Computed values

r2SCAN ΔSCF on r2SCAN+rVV10 geometries predicts that a C atom (in a molecule with no bond to the surface; bonded to 3 H and C; C-C 1.52 Å; one of 2 alike) of intact adsorbed Zr(NEtMe)4 on amorphous SiO2 with 4.1 OH per nm² (coverage 0.69 per nm²) (remark: not checked against measurements; one small patch, and a learned potential made the glass; the surface is metastable, as it has a lower form; at best metastable, as a reacted form is lower) has a core-level C 1s binding-energy shift (relative to C bonded to 3 H and C in gaseous Zr(NEtMe)4) of 0.03 eV, an initial-state part of the C 1s shift (relative to C bonded to 3 H and C in gaseous Zr(NEtMe)4) of 0.63 eV and a final-state (screening) part of the C 1s shift (relative to C bonded to 3 H and C in gaseous Zr(NEtMe)4) of -0.60 eV.